Relaxed structures from a DFT study of these cases:
- a Ga vacancy with added 2 H near the interface of pseudomorphic Al0.25Ga0.75N on GaN(0001)
- a Ga vacancy near the interface of pseudomorphic Al0.25Ga0.75N on GaN(0001)

They can include metastable forms and reference structures, such as a clean host or a free molecule. Learned potentials proposed many of the starting structures, and made any amorphous part.

A periodic cell (Al20Ga139H2N160, charge +2, net moment 3 μB), relaxed in r2SCAN:
321
Lattice="12.7344 0 0 0 11.0283 0 0 0 25.7721" pbc="T T T"
N 0.001 1.842 0.716
N 3.185 1.84 0.67
N 6.368 1.842 0.716
N 9.552 1.84 0.672
N 1.591 4.596 0.716
N 4.778 4.596 0.716
N 7.958 4.596 0.717
N 11.145 4.596 0.717
N 0.001 7.354 0.671
N 3.185 7.356 0.715
N 6.369 7.354 0.672
N 9.552 7.356 0.717
N 1.594 10.11 0.715
N 4.775 10.11 0.715
N 7.961 10.11 0.716
N 11.142 10.11 0.716
Ga 1.599 0.924 1.338
Ga 4.772 0.923 1.338
Ga 7.966 0.924 1.339
Ga 11.14 0.924 1.339
Ga 3.185 3.672 1.338
Ga 9.553 3.672 1.34
Ga 1.589 6.438 1.338
Ga 4.782 6.438 1.339
Ga 7.956 6.438 1.34
Ga 11.15 6.438 1.339
Ga 0.002 9.186 1.338
Ga 3.185 9.192 1.349
Ga 6.369 9.186 1.339
Ga 0.002 3.678 1.35
Ga 6.369 3.678 1.351
Ga 9.553 9.192 1.351
N 1.592 0.923 3.294
N 4.771 0.923 3.294
N 7.959 0.923 3.295
N 11.139 0.923 3.295
N 3.182 3.677 3.294
N 6.365 3.679 3.302
N 9.549 3.677 3.295
N 12.732 3.679 3.302
N 1.588 6.437 3.294
N 4.775 6.437 3.295
N 7.955 6.437 3.296
N 11.142 6.437 3.295
N 3.182 9.193 3.301
N 6.365 9.191 3.295
N 9.549 9.193 3.302
N 12.732 9.191 3.294
Ga 3.179 1.841 3.935
Ga 6.363 1.84 3.932
Ga 9.547 1.841 3.936
Ga 12.731 1.84 3.932
Ga 1.589 4.599 3.932
Ga 4.77 4.599 3.933
Ga 7.956 4.599 3.933
Ga 11.138 4.599 3.933
Ga 3.18 7.354 3.932
Ga 6.363 7.355 3.936
Ga 9.547 7.354 3.933
Ga 12.731 7.355 3.936
Ga 1.587 10.113 3.932
Ga 4.772 10.113 3.932
Ga 7.954 10.113 3.933
Ga 11.14 10.113 3.933
N 3.181 1.841 5.886
N 6.365 1.841 5.885
N 9.549 1.841 5.887
N 12.733 1.841 5.885
N 1.59 4.599 5.885
N 4.773 4.599 5.886
N 7.957 4.599 5.887
N 11.14 4.599 5.886
N 3.182 7.355 5.885
N 6.365 7.356 5.888
N 9.549 7.355 5.887
N 12.732 7.356 5.887
N 1.589 10.113 5.885
N 4.774 10.113 5.886
N 7.957 10.113 5.886
N 11.141 10.113 5.886
Ga 1.591 0.922 6.525
Ga 4.775 0.922 6.524
Ga 7.958 0.922 6.523
Ga 11.143 0.922 6.524
Ga 0 3.679 6.524
Ga 3.183 3.679 6.524
Ga 6.367 3.679 6.524
Ga 9.551 3.68 6.525
Ga 1.592 6.436 6.524
Ga 4.774 6.436 6.525
Ga 7.959 6.436 6.525
Ga 11.142 6.436 6.525
Ga 0 9.194 6.524
Ga 3.183 9.194 6.524
Ga 6.366 9.194 6.525
Ga 9.551 9.194 6.525
N 1.588 0.923 8.476
N 4.771 0.924 8.475
N 7.955 0.924 8.474
N 11.14 0.923 8.476
N 3.179 3.68 8.475
N 6.364 3.68 8.479
N 9.547 3.68 8.477
N 12.731 3.68 8.477
N 1.588 6.437 8.475
N 4.771 6.438 8.477
N 7.955 6.438 8.478
N 11.139 6.438 8.477
N 3.179 9.195 8.477
N 6.363 9.195 8.477
N 9.547 9.195 8.479
N 12.731 9.195 8.475
Ga 3.178 1.842 9.113
Ga 6.362 1.84 9.113
Ga 9.546 1.841 9.111
Ga 12.73 1.841 9.116
Ga 1.588 4.6 9.115
Ga 4.767 4.599 9.111
Ga 7.955 4.599 9.113
Ga 11.138 4.599 9.112
Ga 3.176 7.356 9.113
Ga 6.361 7.357 9.112
Ga 9.547 7.356 9.114
Ga 12.73 7.357 9.111
Ga 1.585 10.115 9.116
Ga 4.769 10.115 9.113
Ga 7.953 10.116 9.112
Ga 11.14 10.115 9.114
N 3.178 1.843 11.063
N 6.362 1.838 11.067
N 9.547 1.841 11.063
N 12.731 1.84 11.069
N 1.59 4.601 11.069
N 4.766 4.599 11.064
N 7.957 4.601 11.071
N 11.139 4.6 11.065
N 3.176 7.356 11.066
N 6.362 7.358 11.069
N 9.547 7.355 11.072
N 12.731 7.358 11.062
N 1.584 10.115 11.069
N 4.77 10.117 11.066
N 7.952 10.119 11.065
N 11.142 10.117 11.068
Ga 1.589 0.924 11.709
Ga 4.767 0.925 11.706
Ga 7.957 0.927 11.707
Ga 11.139 0.925 11.707
Ga 3.178 3.678 11.707
Ga 6.358 3.678 11.687
Ga 9.552 3.676 11.698
Ga 12.733 3.679 11.697
Ga 1.585 6.438 11.707
Ga 4.764 6.436 11.696
Ga 7.954 6.439 11.694
Ga 11.145 6.436 11.698
Ga 3.178 9.195 11.696
Ga 6.361 9.202 11.696
Ga 9.547 9.201 11.687
Ga 12.731 9.193 11.708
N 6.356 3.68 13.634
N 12.731 3.68 13.645
N 3.178 9.195 13.644
N 9.544 9.202 13.635
N 1.618 0.941 13.668
N 4.738 0.943 13.666
N 7.985 0.945 13.669
N 11.107 0.943 13.668
N 3.178 3.645 13.668
N 9.552 3.646 13.659
N 1.554 6.455 13.667
N 4.792 6.453 13.655
N 7.919 6.459 13.679
N 11.171 6.451 13.659
N 6.361 9.17 13.656
N 12.727 9.159 13.669
Ga 7.954 4.598 14.24
Al 6.342 7.369 14.215
Ga 9.547 7.358 14.241
Al 3.177 1.843 14.271
Ga 6.359 1.843 14.278
Al 9.547 1.844 14.267
Ga 12.732 1.842 14.283
Ga 1.587 4.599 14.283
Ga 4.767 4.598 14.278
Ga 11.142 4.598 14.278
Ga 3.172 7.358 14.278
Al 12.729 7.357 14.267
Ga 1.586 10.114 14.284
Ga 4.766 10.118 14.278
Ga 7.954 10.118 14.278
Ga 11.139 10.117 14.279
N 6.287 7.401 16.119
N 3.179 1.841 16.166
N 9.552 1.835 16.168
N 0.003 1.879 16.241
N 6.355 1.863 16.24
N 7.926 4.343 16.169
N 1.56 4.582 16.241
N 4.798 4.581 16.24
N 11.181 4.576 16.242
N 0.007 7.358 16.166
N 3.181 7.391 16.238
N 9.756 7.511 16.169
N 1.621 10.094 16.241
N 4.74 10.091 16.238
N 7.985 10.101 16.241
N 11.12 10.108 16.24
H 7.134 6.912 16.402
Ga 1.596 0.923 16.85
Al 0.011 3.675 16.847
Al 3.178 9.192 16.844
Ga 4.751 0.917 16.85
Ga 7.959 0.935 16.853
Ga 11.15 0.935 16.855
Al 6.308 3.645 16.869
Ga 3.171 3.667 16.851
Ga 9.596 3.655 16.873
Ga 1.592 6.436 16.852
Ga 4.748 6.423 16.858
Ga 11.189 6.411 16.873
Ga 0.004 9.189 16.852
Ga 6.363 9.223 16.858
Al 9.552 9.26 16.87
H 8.033 6.392 17.871
N 0.001 3.678 18.738
N 6.362 3.678 18.746
N 3.184 9.191 18.735
N 9.549 9.198 18.747
N 1.625 0.94 18.805
N 4.741 0.938 18.805
N 7.992 0.941 18.807
N 11.113 0.941 18.807
N 3.184 3.64 18.806
N 9.559 3.637 18.815
N 11.184 6.449 18.814
N 1.563 6.453 18.805
N 4.811 6.453 18.803
N 0 9.153 18.806
N 6.369 9.154 18.803
N 7.946 6.443 18.886
Ga 0.005 1.847 19.418
Al 3.182 1.839 19.414
Ga 6.363 1.837 19.422
Al 9.555 1.832 19.42
Ga 7.956 4.549 19.44
Ga 1.588 4.593 19.417
Ga 4.774 4.593 19.425
Ga 11.158 4.589 19.431
Al 0.012 7.356 19.418
Ga 3.181 7.364 19.417
Al 6.345 7.367 19.421
Ga 9.592 7.381 19.439
Ga 1.599 10.109 19.415
Ga 4.763 10.109 19.417
Ga 7.962 10.112 19.426
Ga 11.147 10.113 19.422
N 3.185 1.839 21.301
N 9.552 1.839 21.304
N 0.003 7.354 21.303
N 6.374 7.351 21.298
N 0.002 1.878 21.372
N 6.368 1.877 21.373
N 1.561 4.577 21.372
N 4.809 4.578 21.375
N 7.928 4.574 21.38
N 11.177 4.577 21.379
N 3.188 7.391 21.37
N 9.556 7.393 21.379
N 1.627 10.091 21.37
N 4.745 10.09 21.37
N 7.993 10.092 21.375
N 11.112 10.092 21.373
Ga 1.6 0.923 21.976
Ga 4.768 0.923 21.978
Ga 7.966 0.925 21.982
Ga 11.139 0.925 21.98
Al 0.004 3.676 21.981
Ga 3.183 3.668 21.979
Al 6.365 3.675 21.984
Ga 9.556 3.666 21.986
Ga 1.589 6.437 21.978
Ga 4.783 6.438 21.98
Ga 7.956 6.437 21.986
Ga 11.157 6.438 21.986
Ga 0.004 9.184 21.979
Al 3.185 9.191 21.977
Ga 6.368 9.184 21.98
Al 9.553 9.196 21.984
N 1.627 0.941 23.932
N 4.741 0.94 23.933
N 7.994 0.941 23.935
N 11.108 0.941 23.934
N 3.184 3.638 23.933
N 9.552 3.637 23.937
N 0.001 3.678 23.872
N 6.367 3.677 23.873
N 1.559 6.455 23.933
N 4.812 6.455 23.933
N 7.926 6.454 23.935
N 11.179 6.455 23.937
N 0.001 9.152 23.933
N 3.184 9.192 23.869
N 6.368 9.151 23.933
N 9.551 9.192 23.873
Ga 0.001 1.843 24.534
Al 3.184 1.839 24.542
Ga 6.367 1.843 24.535
Al 9.551 1.839 24.546
Ga 1.589 4.595 24.534
Ga 4.779 4.595 24.535
Ga 7.955 4.593 24.537
Ga 11.148 4.594 24.537
Al 0.002 7.354 24.544
Ga 3.184 7.359 24.534
Al 6.368 7.354 24.545
Ga 9.552 7.359 24.537
Ga 1.596 10.109 24.533
Ga 4.771 10.108 24.534
Ga 7.963 10.109 24.536
Ga 11.141 10.109 24.535

A periodic cell (Al20Ga139H2N160, charge +2, net moment 3 μB), relaxed in r2SCAN:
321
Lattice="12.7344 0 0 0 11.0283 0 0 0 25.7721" pbc="T T T"
N 3.182 1.837 0.671
N 6.366 1.839 0.716
N 9.55 1.837 0.672
N 12.733 1.839 0.715
N 1.589 4.593 0.715
N 4.776 4.593 0.716
N 7.956 4.593 0.715
N 11.143 4.593 0.716
N -0.001 7.351 0.671
N 3.182 7.353 0.716
N 6.366 7.351 0.67
N 9.549 7.353 0.715
N 1.592 10.107 0.715
N 4.772 10.107 0.716
N 7.959 10.107 0.716
N 11.139 10.107 0.715
Ga 1.597 0.921 1.338
Ga 4.769 0.921 1.339
Ga 7.964 0.921 1.34
Ga 11.137 0.92 1.339
Ga 3.183 3.669 1.339
Ga 9.55 3.669 1.339
Ga 1.586 6.435 1.339
Ga 4.78 6.435 1.339
Ga 7.953 6.435 1.339
Ga 11.147 6.435 1.339
Ga 0 9.183 1.338
Ga 6.367 9.183 1.339
Ga 0 3.674 1.35
Ga 6.367 3.675 1.351
Ga 3.183 9.189 1.35
Ga 9.551 9.189 1.351
N 1.591 0.919 3.294
N 4.771 0.919 3.295
N 7.958 0.919 3.295
N 11.138 0.919 3.295
N 3.181 3.673 3.295
N 6.364 3.676 3.302
N 9.548 3.673 3.295
N 12.731 3.676 3.302
N 1.587 6.434 3.295
N 4.775 6.434 3.295
N 7.954 6.434 3.295
N 11.141 6.434 3.295
N 3.181 9.19 3.302
N 6.364 9.187 3.295
N 9.548 9.189 3.302
N 12.732 9.187 3.295
Ga 3.179 1.838 3.936
Ga 6.362 1.837 3.933
Ga 9.546 1.838 3.936
Ga 12.73 1.836 3.932
Ga 1.588 4.595 3.933
Ga 4.77 4.595 3.933
Ga 7.955 4.595 3.934
Ga 11.137 4.595 3.933
Ga 3.179 7.351 3.933
Ga 6.363 7.352 3.937
Ga 9.546 7.351 3.934
Ga 12.73 7.352 3.936
Ga 1.586 10.109 3.932
Ga 4.772 10.109 3.933
Ga 7.953 10.109 3.933
Ga 11.139 10.109 3.933
N -0.001 1.837 5.886
N 3.182 1.837 5.888
N 6.366 1.838 5.886
N 9.549 1.838 5.888
N 1.591 4.594 5.886
N 4.774 4.595 5.887
N 7.958 4.595 5.887
N 11.141 4.594 5.887
N 3.183 7.351 5.886
N 6.366 7.351 5.889
N 9.549 7.351 5.887
N 12.733 7.351 5.888
N 1.59 10.109 5.885
N 4.774 10.109 5.887
N 7.957 10.108 5.887
N 11.141 10.108 5.886
Ga 1.592 0.918 6.526
Ga 4.776 0.918 6.526
Ga 7.959 0.918 6.525
Ga 11.144 0.918 6.525
Ga 0.001 3.675 6.525
Ga 3.184 3.676 6.526
Ga 6.368 3.675 6.527
Ga 9.551 3.675 6.526
Ga 1.593 6.432 6.525
Ga 4.775 6.432 6.527
Ga 7.96 6.432 6.527
Ga 11.143 6.432 6.526
Ga 0.001 9.19 6.525
Ga 3.184 9.189 6.525
Ga 6.367 9.19 6.526
Ga 9.551 9.189 6.526
N 1.59 0.918 8.476
N 4.773 0.919 8.477
N 7.956 0.919 8.476
N 11.141 0.919 8.476
N -0.001 3.675 8.478
N 3.182 3.676 8.477
N 6.365 3.676 8.481
N 9.548 3.676 8.478
N 1.59 6.432 8.476
N 4.773 6.433 8.479
N 7.957 6.433 8.48
N 11.14 6.433 8.478
N 3.181 9.19 8.479
N 6.364 9.19 8.478
N 9.549 9.19 8.48
N 12.733 9.19 8.476
Ga 3.18 1.838 9.115
Ga 6.364 1.836 9.116
Ga 9.548 1.837 9.113
Ga 12.732 1.836 9.116
Ga 1.59 4.595 9.117
Ga 4.77 4.595 9.117
Ga 7.957 4.595 9.118
Ga 11.14 4.594 9.114
Ga 3.179 7.351 9.116
Ga 6.364 7.352 9.116
Ga 9.548 7.351 9.116
Ga 12.733 7.353 9.112
Ga 1.587 10.11 9.117
Ga 4.771 10.111 9.116
Ga 7.954 10.111 9.114
Ga 11.142 10.11 9.114
N -0.001 1.835 11.069
N 3.181 1.839 11.065
N 6.365 1.835 11.07
N 9.55 1.836 11.064
N 1.593 4.596 11.07
N 4.771 4.596 11.071
N 7.96 4.596 11.076
N 11.141 4.593 11.067
N 9.55 7.349 11.073
N 0 7.352 11.063
N 3.181 7.35 11.07
N 6.366 7.353 11.071
N 1.587 10.11 11.07
N 4.773 10.112 11.069
N 7.954 10.113 11.067
N 11.145 10.111 11.068
Ga 1.592 0.919 11.709
Ga 4.77 0.921 11.708
Ga 7.959 0.921 11.708
Ga 11.142 0.919 11.707
Ga 0.002 3.674 11.697
Ga 3.181 3.674 11.709
Ga 6.363 3.674 11.695
Ga 9.554 3.67 11.704
Ga 1.589 6.433 11.708
Ga 4.771 6.433 11.705
Ga 7.957 6.434 11.702
Ga 11.149 6.43 11.698
Ga -0.001 9.188 11.708
Ga 3.18 9.191 11.698
Ga 6.364 9.195 11.703
Ga 9.549 9.196 11.688
N 0.001 3.674 13.645
N 6.365 3.676 13.646
N 3.18 9.19 13.645
N 9.546 9.197 13.635
N 1.621 0.936 13.668
N 4.741 0.94 13.667
N 7.987 0.938 13.669
N 11.112 0.935 13.666
N 3.183 3.642 13.669
N 9.553 3.636 13.666
N 1.559 6.45 13.668
N 7.926 6.449 13.685
N 11.176 6.444 13.658
N 4.803 6.452 13.668
N 6.362 9.162 13.663
N 12.73 9.152 13.668
Al 6.358 7.362 14.236
Ga 9.553 7.353 14.238
Ga 0.001 1.836 14.283
Al 3.18 1.839 14.271
Ga 6.363 1.835 14.282
Al 9.553 1.831 14.267
Ga 1.591 4.595 14.283
Ga 4.772 4.595 14.283
Ga 7.961 4.586 14.253
Ga 11.145 4.59 14.278
Al -0.001 7.351 14.267
Ga 3.177 7.354 14.281
Ga 1.588 10.109 14.284
Ga 4.766 10.115 14.28
Ga 7.955 10.112 14.28
Ga 11.142 10.109 14.279
N 6.292 7.414 16.146
N 3.179 1.841 16.166
N 9.555 1.821 16.164
N 0.003 1.872 16.24
N 6.361 1.868 16.241
N 7.94 4.47 16.222
N 1.562 4.578 16.241
N 4.806 4.579 16.244
N 11.178 4.566 16.241
N 0.007 7.35 16.165
N 3.182 7.39 16.24
N 9.756 7.505 16.167
N 1.618 10.09 16.241
N 4.73 10.101 16.239
N 7.98 10.098 16.243
N 11.118 10.097 16.239
H 7.14 6.994 16.522
H 8.016 5.423 16.574
Ga 1.597 0.92 16.849
Ga 4.756 0.927 16.848
Al 0.011 3.669 16.845
Ga 3.176 3.666 16.85
Ga 1.592 6.432 16.85
Ga 0.001 9.182 16.85
Al 3.175 9.193 16.845
Ga 7.96 0.931 16.852
Ga 11.148 0.925 16.851
Ga 9.593 3.625 16.859
Al 6.333 3.651 16.857
Ga 4.749 6.423 16.861
Ga 11.189 6.402 16.868
Ga 6.348 9.24 16.862
Al 9.547 9.254 16.867
N -0.001 3.675 18.736
N 6.361 3.672 18.739
N 3.179 9.19 18.736
N 9.545 9.199 18.743
N 1.623 0.938 18.805
N 4.737 0.94 18.804
N 7.989 0.938 18.807
N 11.111 0.936 18.805
N 3.183 3.639 18.805
N 9.556 3.627 18.806
N 1.557 6.45 18.804
N 11.181 6.444 18.809
N 4.799 6.452 18.806
N 12.731 9.149 18.805
N 6.358 9.162 18.806
N 7.924 6.448 19.035
Ga 0.002 1.844 19.416
Al 3.178 1.839 19.413
Ga 6.36 1.835 19.419
Al 9.553 1.826 19.418
Ga 7.954 4.538 19.425
Ga 1.585 4.59 19.416
Ga 4.775 4.59 19.421
Ga 11.153 4.583 19.424
Al 0.007 7.353 19.416
Ga 3.17 7.363 19.417
Al 6.312 7.383 19.429
Ga 9.59 7.38 19.416
Ga 1.593 10.108 19.414
Ga 4.753 10.115 19.419
Ga 7.957 10.11 19.426
Ga 11.145 10.111 19.42
N 3.181 1.837 21.3
N 9.55 1.835 21.303
N -0.001 7.351 21.301
N 6.359 7.356 21.311
N 6.364 1.874 21.372
N 12.733 1.875 21.371
N 1.557 4.575 21.37
N 4.806 4.575 21.373
N 7.926 4.567 21.379
N 11.174 4.573 21.374
N 3.181 7.389 21.371
N 9.554 7.391 21.374
N 1.622 10.089 21.369
N 4.738 10.09 21.372
N 7.988 10.091 21.375
N 11.108 10.089 21.372
Ga 1.596 0.921 21.976
Ga 4.763 0.923 21.979
Ga 7.963 0.924 21.981
Ga 11.137 0.922 21.979
Al 0.001 3.673 21.979
Ga 3.179 3.666 21.977
Al 6.359 3.67 21.982
Ga 9.556 3.661 21.984
Ga 1.583 6.434 21.978
Ga 4.771 6.431 21.983
Ga 7.951 6.436 21.977
Ga 11.154 6.433 21.981
Ga -0.001 9.181 21.978
Al 3.179 9.19 21.978
Ga 6.363 9.192 21.985
Al 9.55 9.196 21.981
N 1.624 0.938 23.932
N 4.738 0.938 23.933
N 7.991 0.938 23.934
N 11.105 0.938 23.933
N 3.181 3.635 23.933
N 9.549 3.634 23.935
N 6.364 3.675 23.871
N 12.732 3.675 23.87
N 1.555 6.452 23.933
N 4.807 6.452 23.934
N 7.922 6.452 23.93
N 11.175 6.452 23.933
N 6.364 9.15 23.935
N 12.732 9.149 23.932
N 3.181 9.189 23.87
N 9.548 9.189 23.87
Al 3.18 1.837 24.543
Ga 6.364 1.84 24.536
Al 9.549 1.836 24.545
Ga 12.733 1.841 24.534
Ga 1.586 4.592 24.534
Ga 4.775 4.591 24.535
Ga 7.953 4.592 24.535
Ga 11.145 4.591 24.535
Ga 3.179 7.356 24.535
Al 6.365 7.351 24.543
Ga 9.548 7.355 24.534
Al 12.733 7.352 24.543
Ga 1.593 10.107 24.533
Ga 4.767 10.107 24.535
Ga 7.96 10.107 24.536
Ga 11.138 10.106 24.534

A periodic cell (Al20Ga139H2N160, charge +2, net moment 3 μB), relaxed in r2SCAN:
321
Lattice="12.7344 0 0 0 11.0283 0 0 0 25.7721" pbc="T T T"
N 0.002 1.84 0.715
N 3.186 1.838 0.671
N 6.369 1.84 0.716
N 9.553 1.838 0.672
N 1.592 4.594 0.716
N 4.779 4.594 0.716
N 7.959 4.594 0.715
N 11.146 4.594 0.716
N 0.002 7.352 0.671
N 3.186 7.354 0.716
N 6.37 7.352 0.67
N 9.553 7.354 0.715
N 1.595 10.108 0.715
N 4.776 10.108 0.716
N 7.963 10.108 0.716
N 11.143 10.108 0.716
Ga 1.6 0.922 1.338
Ga 4.773 0.922 1.339
Ga 7.967 0.922 1.34
Ga 11.141 0.922 1.339
Ga 3.186 3.67 1.339
Ga 9.553 3.67 1.339
Ga 1.589 6.436 1.339
Ga 4.783 6.436 1.339
Ga 7.957 6.436 1.339
Ga 11.151 6.436 1.339
Ga 0.003 9.184 1.339
Ga 6.37 9.184 1.339
Ga 0.003 3.676 1.35
Ga 6.37 3.676 1.351
Ga 3.186 9.19 1.35
Ga 9.554 9.19 1.351
N 1.593 0.921 3.294
N 4.773 0.92 3.295
N 7.961 0.92 3.295
N 11.14 0.921 3.295
N -0.001 3.677 3.302
N 3.184 3.675 3.295
N 6.367 3.677 3.302
N 9.55 3.675 3.295
N 1.59 6.435 3.295
N 4.777 6.435 3.295
N 7.957 6.435 3.296
N 11.144 6.435 3.295
N 0 9.188 3.295
N 3.184 9.191 3.302
N 6.367 9.188 3.295
N 9.551 9.191 3.302
Ga 3.182 1.839 3.936
Ga 6.365 1.838 3.933
Ga 9.549 1.839 3.936
Ga 12.732 1.838 3.933
Ga 1.591 4.596 3.932
Ga 4.773 4.596 3.933
Ga 7.958 4.596 3.934
Ga 11.14 4.596 3.933
Ga 3.182 7.352 3.933
Ga 6.365 7.353 3.937
Ga 9.549 7.352 3.934
Ga 12.732 7.353 3.936
Ga 1.589 10.111 3.932
Ga 4.774 10.11 3.933
Ga 7.956 10.11 3.933
Ga 11.142 10.111 3.933
N 0.001 1.838 5.886
N 3.184 1.838 5.887
N 6.368 1.839 5.886
N 9.552 1.839 5.888
N 1.592 4.596 5.886
N 4.776 4.596 5.887
N 7.96 4.596 5.888
N 11.143 4.596 5.887
N 0 7.353 5.888
N 3.184 7.352 5.886
N 6.368 7.353 5.889
N 9.551 7.352 5.888
N 1.592 10.11 5.885
N 4.777 10.11 5.886
N 7.96 10.11 5.887
N 11.144 10.11 5.886
Ga 1.594 0.919 6.526
Ga 4.778 0.92 6.525
Ga 7.961 0.92 6.525
Ga 11.146 0.919 6.526
Ga 0.003 3.676 6.526
Ga 3.185 3.676 6.525
Ga 6.37 3.676 6.526
Ga 9.553 3.677 6.527
Ga 1.594 6.433 6.525
Ga 4.777 6.433 6.526
Ga 7.962 6.433 6.527
Ga 11.145 6.433 6.527
Ga 0.003 9.191 6.526
Ga 3.186 9.191 6.524
Ga 6.37 9.191 6.526
Ga 9.554 9.19 6.526
N 1.591 0.92 8.476
N 4.775 0.921 8.476
N 7.959 0.921 8.476
N 11.143 0.92 8.477
N -0.001 3.677 8.479
N 3.182 3.677 8.475
N 6.367 3.677 8.48
N 9.55 3.678 8.479
N 1.591 6.434 8.476
N 4.775 6.434 8.478
N 7.959 6.434 8.48
N 11.141 6.434 8.479
N 0 9.192 8.477
N 3.182 9.192 8.477
N 6.367 9.191 8.478
N 9.551 9.191 8.48
Ga -0.001 1.838 9.117
Ga 3.181 1.839 9.114
Ga 6.365 1.837 9.115
Ga 9.55 1.839 9.114
Ga 1.591 4.597 9.116
Ga 4.771 4.595 9.113
Ga 7.958 4.596 9.118
Ga 11.141 4.597 9.117
Ga -0.001 7.354 9.114
Ga 3.18 7.353 9.113
Ga 6.365 7.353 9.114
Ga 9.55 7.353 9.118
Ga 1.589 10.112 9.117
Ga 4.773 10.112 9.113
Ga 7.958 10.113 9.113
Ga 11.144 10.112 9.116
N 0.001 1.837 11.07
N 3.182 1.839 11.064
N 6.367 1.835 11.069
N 9.551 1.839 11.065
N 1.593 4.598 11.07
N 4.77 4.594 11.066
N 7.96 4.598 11.076
N 11.14 4.598 11.071
N 0 7.354 11.065
N 3.18 7.352 11.066
N 6.367 7.353 11.069
N 9.55 7.352 11.076
N 1.59 10.112 11.07
N 4.775 10.113 11.066
N 7.959 10.115 11.066
N 11.147 10.113 11.07
Ga 1.593 0.92 11.71
Ga 4.772 0.921 11.707
Ga 7.961 0.923 11.708
Ga 11.143 0.922 11.709
Ga 0.001 3.676 11.698
Ga 3.181 3.673 11.708
Ga 6.362 3.673 11.693
Ga 9.554 3.673 11.706
Ga 1.59 6.434 11.708
Ga 4.769 6.431 11.695
Ga 7.958 6.435 11.703
Ga 11.149 6.434 11.706
Ga 0.002 9.19 11.709
Ga 3.183 9.191 11.697
Ga 6.367 9.198 11.695
Ga 9.553 9.198 11.694
N 6.362 3.673 13.642
N 12.732 3.678 13.646
N 3.185 9.189 13.645
N 9.553 9.197 13.643
N 1.622 0.937 13.668
N 4.742 0.937 13.667
N 7.99 0.939 13.669
N 11.113 0.941 13.668
N 3.181 3.64 13.668
N 9.55 3.642 13.669
N 4.799 6.445 13.653
N 1.56 6.451 13.667
N 7.93 6.451 13.689
N 11.174 6.453 13.669
N 0.002 9.156 13.669
N 6.37 9.165 13.654
Al 6.357 7.358 14.209
Ga 0.002 1.84 14.284
Al 3.181 1.837 14.271
Ga 6.364 1.833 14.28
Al 9.553 1.837 14.27
Ga 1.59 4.596 14.283
Ga 4.771 4.592 14.279
Ga 7.954 4.588 14.253
Ga 11.144 4.596 14.281
Al 0.004 7.355 14.269
Ga 3.182 7.351 14.278
Ga 9.557 7.361 14.253
Ga 1.594 10.11 14.284
Ga 4.774 10.11 14.278
Ga 7.961 10.113 14.279
Ga 11.149 10.116 14.281
N 6.175 7.463 16.097
N 3.182 1.835 16.166
N 9.554 1.837 16.167
N 0.005 1.879 16.241
N 6.361 1.857 16.24
N 7.912 4.473 16.22
N 1.559 4.578 16.241
N 4.8 4.568 16.242
N 11.172 4.581 16.243
N 0.005 7.356 16.166
N 3.179 7.385 16.239
N 9.637 7.455 16.22
N 1.629 10.091 16.242
N 4.744 10.091 16.239
N 7.998 10.099 16.242
N 11.128 10.106 16.239
H 7.875 5.43 16.569
H 8.791 7.007 16.57
Ga 1.597 0.921 16.849
Ga 11.149 0.931 16.849
Al 0.005 3.675 16.845
Ga 1.583 6.433 16.85
Ga 0.009 9.188 16.85
Al 3.185 9.188 16.845
Ga 4.76 0.921 16.85
Ga 7.966 0.931 16.852
Al 6.322 3.635 16.857
Ga 9.581 3.648 16.86
Ga 3.17 3.661 16.85
Ga 4.746 6.402 16.871
Ga 11.186 6.425 16.86
Ga 6.38 9.229 16.872
Al 9.571 9.25 16.857
N -0.001 3.678 18.736
N 6.361 3.669 18.739
N 3.185 9.188 18.736
N 9.556 9.2 18.739
N 1.625 0.938 18.805
N 4.74 0.938 18.805
N 7.993 0.939 18.807
N 11.114 0.941 18.804
N 3.183 3.638 18.806
N 9.556 3.633 18.807
N 4.801 6.447 18.811
N 1.559 6.45 18.804
N 11.184 6.452 18.806
N 0.003 9.152 18.805
N 6.368 9.162 18.811
N 7.933 6.449 19.035
Ga 0.004 1.847 19.415
Al 3.181 1.838 19.413
Ga 6.364 1.833 19.421
Al 9.556 1.83 19.416
Ga 7.953 4.54 19.426
Ga 1.586 4.591 19.416
Ga 4.776 4.585 19.425
Ga 11.154 4.59 19.421
Al 0.01 7.356 19.416
Ga 3.173 7.362 19.418
Al 6.319 7.38 19.423
Ga 9.598 7.386 19.425
Ga 1.6 10.108 19.414
Ga 4.76 10.113 19.419
Ga 7.969 10.111 19.425
Ga 11.15 10.115 19.419
N 3.185 1.838 21.301
N 9.553 1.837 21.302
N 0.003 7.352 21.301
N 6.363 7.355 21.307
N 0.002 1.877 21.37
N 6.367 1.873 21.373
N 1.56 4.576 21.371
N 4.808 4.574 21.375
N 7.927 4.568 21.38
N 11.177 4.576 21.373
N 3.185 7.389 21.371
N 9.559 7.394 21.379
N 1.627 10.09 21.369
N 4.744 10.09 21.372
N 7.995 10.092 21.375
N 11.113 10.092 21.372
Ga 1.599 0.922 21.976
Ga 4.767 0.923 21.979
Ga 7.968 0.925 21.981
Ga 11.141 0.924 21.978
Al 0.003 3.675 21.978
Ga 3.181 3.666 21.979
Al 6.362 3.67 21.983
Ga 9.559 3.663 21.983
Ga 1.586 6.435 21.979
Ga 4.776 6.432 21.982
Ga 7.954 6.436 21.977
Ga 11.159 6.434 21.983
Ga 0.004 9.183 21.977
Al 3.184 9.19 21.978
Ga 6.369 9.191 21.983
Al 9.555 9.198 21.983
N 1.627 0.939 23.932
N 4.741 0.939 23.934
N 7.995 0.939 23.934
N 11.109 0.939 23.933
N 3.184 3.636 23.933
N 9.552 3.636 23.935
N 0.001 3.676 23.87
N 6.368 3.675 23.872
N 1.558 6.453 23.933
N 4.811 6.453 23.934
N 7.926 6.453 23.93
N 11.179 6.453 23.935
N 0.001 9.15 23.933
N 3.185 9.19 23.87
N 6.368 9.15 23.934
N 9.552 9.191 23.872
Ga 0.002 1.842 24.533
Al 3.184 1.838 24.543
Ga 6.368 1.841 24.536
Al 9.552 1.837 24.545
Ga 1.589 4.593 24.534
Ga 4.779 4.592 24.535
Ga 7.956 4.593 24.535
Ga 11.149 4.592 24.536
Al 0.002 7.353 24.544
Ga 3.183 7.357 24.535
Al 6.368 7.352 24.543
Ga 9.552 7.356 24.535
Ga 1.597 10.107 24.533
Ga 4.771 10.107 24.535
Ga 7.964 10.108 24.536
Ga 11.142 10.108 24.535
